Calculated properties

wurtzite GaN, Co interstitial, charge +1, spin 1, about C3v symmetry, nucleus: Ga with 4 N at 1.94 to 1.95 Å, 4.06 Å from the atom with the most spin, mean of 3 alike; r2SCAN on HSE06 geometries (remark: the isotropic part lacks core polarization; in a test radical the isotropic part was over 25% off the all-electron value); isotropic hyperfine parameter a(⁶⁹Ga): 53.0 MHz; Ga-69 dipolar hyperfine constant A$_{dip}$ (A∥ = A$_{iso}$ + 2A_dip): 2.72 MHz